Simulation summary

According to r²SCAN+rVV10, La6SnBi5 (C2/m) has a mean Bader charge on lanthanum atoms of 1.52 e, a mean Bader charge on tin atoms of -1.60 e and a mean Bader charge on bismuth atoms of -1.51 e.